Computed values

* orthorhombic CoNiAl$_2$ (#51): PET-OMat-S (machine-learned potential) lowest zone-centre optic mode frequency (negative when imaginary) 82.56 cm⁻¹
* hexagonal TiCu (#187): EAM (force field) (remark: doubtful: it relaxed to a cell whose proportions differ from the given one's by over 8%) lowest zone-centre optic mode frequency (negative when imaginary) 116.9 cm⁻¹
* orthorhombic AuCuSn$_2$ (#44): PET-OMat-S (machine-learned potential) lowest zone-centre optic mode frequency (negative when imaginary) 39.50 cm⁻¹
* β-tritin tetranitride: PBE lowest zone-centre optic mode frequency (negative when imaginary) 48.56 cm⁻¹
* monoclinic BiSb$_3$Se$_4$Te$_2$ (#6): PET-OMAD-S+D3(BJ) (machine-learned potential) lowest zone-centre optic mode frequency (negative when imaginary) 38.82 cm⁻¹
* rhombohedral scandium orthoaluminate (#161): PBE lowest zone-centre optic mode frequency (negative when imaginary) 230.3 cm⁻¹, average ε$_∞$ 4.197, long-wavelength refractive index n$_∞$ averaged over polarisation directions 2.049, refractive index difference n$_e$ − n$_o$ -0.061
* rhombohedral GeBi$_2$Te$_4$ (#160): rVV10 lowest zone-centre optic mode frequency (negative when imaginary) 32.83 cm⁻¹
* monoclinic ZrSnS$_4$ (#10): MACE-MPA-0+D3(BJ) (machine-learned potential) lowest zone-centre optic mode frequency (negative when imaginary) 61.31 cm⁻¹
* trigonal VSiC$_2$ (#156): MACE-MPA-0 (machine-learned potential) lowest zone-centre optic mode frequency (negative when imaginary) 91.85 cm⁻¹
* hexagonal MgScPtSi (#186): PBEsol lowest zone-centre optic mode frequency (negative when imaginary) 39.55 cm⁻¹
* trigonal ordered In$_{0.5}$Ga$_{0.5}$S (#156): PET-MAD-S 1.6+D3(BJ) (machine-learned potential) lowest zone-centre optic mode frequency (negative when imaginary) 22.94 cm⁻¹
* orthorhombic MgHg$_3$ZnTe$_5$ (#44): PET-OMat-S (machine-learned potential) lowest zone-centre optic mode frequency (negative when imaginary) 21.41 cm⁻¹